OH* → H* + O* on the Si-terminated C49-TiSi2(021) surface (a < c < b)
functional: harmonic transition-state theory on rev-vdW-DF2
remark: this method missed its lab check on barriers
base-10 logarithm of the forward reaction rate constant in s⁻¹ at 200 °C: 5.5
base-10 logarithm of the forward reaction rate constant in s⁻¹ at 300 °C: 6.8
base-10 logarithm of the forward reaction rate constant in s⁻¹ at 400 °C: 7.7
log10 of the backward rate constant in site⁻¹ s⁻¹ at 300 °C and unit coverages: 2.5

a-In–Ga–Zn–O with cation ratio In:Ga:Zn = 1:3:6, In atom (neighbours O at 2.09, 2.19, 2.21, 2.26, 2.32 and 2.34 Å; nearest metal Zn at 3.00 Å; 5.55 Å from the defect) at an O vacancy (charge +1; the missing O was bonded to 1 In, 1 Ga and 1 Zn; nearest metals In at 2.1 Å, Ga at 2.2 Å, Zn at 2.4 Å, Zn at 3.2 Å and Ga at 3.2 Å)
functional: DFT-r2SCAN
remark: not checked against measurements; a learned potential made the glass; it may ionize in a larger cell; this method's Ga and In couplings were 30 to 70% too small in two measured radicals; the isotropic part lacks core polarization; this form is never the stable one in HSE06
isotropic hyperfine constant A_iso of ¹¹⁵In: 221 MHz
principal value of A(¹¹⁵In) with the smallest magnitude: 217 MHz
principal hyperfine parameter Aii of ¹¹⁵In (second largest in magnitude): 217 MHz
¹¹⁵In hyperfine coupling tensor principal component (largest in magnitude): 228 MHz

amorphous In-Ga oxide (In:Ga = 1:1), O atom (bonded to 1 In and 2 Ga; 2.89 Å from the defect) at interstitial H (charge +1; as a hydroxyl; nearest metals In at 2.7 Å, Ga at 2.7 Å, In at 2.7 Å, Ga at 2.8 Å and In at 2.9 Å)
functional: DFT-r2SCAN
remark: not checked against measurements; a learned potential made the glass; includes a lasting rearrangement of the glass; without the cell's charged background, about 0.2 eV higher per unit of positive charge; with the core hole its sign may differ
initial-state chemical shift of the O 1s binding energy from its mean in the defect-free film: 0.32 eV
defect-induced initial-state shift in the O 1s binding energy of the same atom: 0.35 eV

HfOs [Pm-3m, No. 221], r²SCAN geometry
functional: LAK
Fermi velocity averaged over the Fermi surface: 8.42 ×10⁵ m/s

SiH4 adsorbed on bare α-Al2O3(0001), coverage 0.73 per nm², reacted: split into SiH3 (on Al and O) and H (on Al), 1 Si-H bond opened
functional: RPBE-D3//r²SCAN+rVV10
remark: not checked against measurements; other products may be lower
reactive chemisorption energy, gas-phase reference (negative = exothermic): -0.95 eV

scission of surface-bound Al(CH3)2Br into surface-bound Al(CH3)Br and CH3 on Mo(321)
functional: rev-vdW-DF2
remark: this method puts whole depositions too far uphill
ΔEr (each adsorbed species calculated separately): -0.49 eV

fluorinated monoclinic HfO2(-111), with 18.3 F per nm², ligand transfer F* + HCl → Cl* + HF, which hands Cl to a top Hf atom (originally bonded to 5 F and 3 O), 1.31 nm² cell
functional: HSE06-D3(BJ)//r²SCAN+rVV10
remark: not checked against measurements; the starting site has a lower form; the surface is metastable, as it has a lower form
energy of adsorption before the reaction step (negative if bound): -0.42 eV

the gas-phase dissociation PtS2⁺ (rearranged) → PtS + S⁺
functional: ωB97M-V//ωB97X-D3(BJ)
remark: not checked against measurements; unsure, as CCSD(T) disagrees; a ground state's spin is unsure
reaction energy for dissociation at 0 K: 4.57 eV

bare rutile TiO2(110), ordered monolayer of the thiol C4H10S (R-SH → RS* + H*, R = butyl, H* on a surface anion)
functional: rev-vdW-DF2
remark: not checked against measurements; sensitive to the slab's thickness; a small difference, which magnifies errors; at one density or more, not every molecule is bonded to the surface; at one density or more, protons moved, so the layer isn't quite the equation's product
incremental reaction energy per added molecule (3.49 → 5.23 nm⁻², negative if exothermic): -0.2 eV

antipolar orthorhombic (Pbca) ZrO2 with Sc on 6.25% of the cation sites and compensating vacancies on 1.56% of the O sites, clamped to the polar phase's (001) plane at -1% biaxial strain, in its own lowest orientation, one quasi-random Zr30Sc2O63 cell
functional: r²SCAN+rVV10
effective coordination number of Sc: 6.3
average bond length lav of Sc: 2.136 Å
effective coordination number of Zr: 6.8
average bond length lav of Zr: 2.140 Å
effective coordination number of O: 3.4
average bond length lav of O: 2.138 Å

CH2CH adsorbed on Si-terminated tetragonal MoSi2(112)
functional: rev-vdW-DF2
shortest C–Si bond length between adsorbate and surface: 1.88 Å
d_max(C-H) within the adsorbate: 1.10 Å
d(C–C) in the adsorbate: 1.34 Å

gaseous ZrCl3(StBu), name: (tert-butanethiolato)trichlorozirconium
functional: r²SCAN-D4//ωB97X-D3(BJ)
remark: not checked against measurements
vertical ionization energy: 9.13 eV
adiabatic ionisation potential (AIP): 8.76 eV
vertical electron affinity: 1.12 eV
adiabatic electron affinity (EA_a): 1.51 eV
anion vertical electron detachment energy (VEDE): 1.75 eV

ZrAuGa [P-6m2, No. 187]
functional: r²SCAN + Boltzmann transport with electron-phonon scattering
remark: this method missed its lab check on Hall coefficients for a constant mean free path
low-field Hall coefficient R0 for H ∥ a at T = 295 K: 39.5 ×10⁻¹⁰ m³/C
weak-field ordinary Hall constant at 295 K for a c-axis field (positive if hole-like): 60.6 ×10⁻¹⁰ m³/C
low-field ordinary Hall constant at 295 K, averaged over field directions (positive if hole-like): 46.5 ×10⁻¹⁰ m³/C
phonon-limited Hall mobility at 295 K from direction-averaged transport coefficients: 86 cm²/Vs

germanium-I, Zr at a substitutional site, lowest-energy configuration for each charge state
functional: DFT-HSE06
algebraically smallest eigenvalue of Pij, the elastic dipole tensor, in the 0 charge state (positive if the crystal expands): -7.5 eV
intermediate eigenvalue of the elastic dipole tensor in charge state 0 (positive for lattice expansion): 7.5 eV
elastic dipole tensor, max. principal value (q = 0, > 0 for expansion): 7.5 eV

pristine Cu(111) compared to a-SiO2 with a surface OH density of 4.1 per nm², initial uptake of HfCl4 after the inhibitor butyl(dimethylamino)dimethylsilane (100 Pa; a full layer wherever it stays), p_precursor = 10 Pa
functional: transition-state theory on rev-vdW-DF2//r²SCAN+rVV10 (no better than guessing on published processes)
remark: this method missed its lab check on sticking probabilities; first steps on ideal surfaces, not a film's selectivity; one patch of a glass that a learned potential made; the limits are for a further step that takes 1 s or no time; the slab has a lower form; this approach missed its lab check on selectivity; uptake on Cu(111) is rough; uptake on SiO2 may be too high
lower limit of log_10[R_uptake(Cu(111))/R_uptake(SiO2)] at 150 °C: -2.3
lower limit of log_10[R_uptake(Cu(111))/R_uptake(SiO2)] at 250 °C: -4.1
lower limit of log_10[R_uptake(Cu(111))/R_uptake(SiO2)] at 350 °C: -5.3
log10(uptake rate on Cu(111) / uptake rate on SiO2) at 150 °C, upper limit: 6.5
log10(uptake rate on Cu(111) / uptake rate on SiO2) at 250 °C, upper limit: 6.1
log10(uptake rate on Cu(111) / uptake rate on SiO2) at 350 °C, upper limit: 5.7

the gas-phase reaction Zn(OEt)2 → Zn(OH)(OEt) + C2H4
functional: r²SCAN-D4//PBE0-D3(BJ)
remark: not checked against measurements
ΔH‡ (298 K), one step: 233.2 kJ/mol